crystal	case	theory	remark	hole effective mass mh* harmonically averaged over directions [m₀]
cubic perovskite BaTiO3	uniaxially strained by -1% along [001]	DFT (LDA)	doubtful: the differences between the cells may be largely numerical noise or rounding	1.070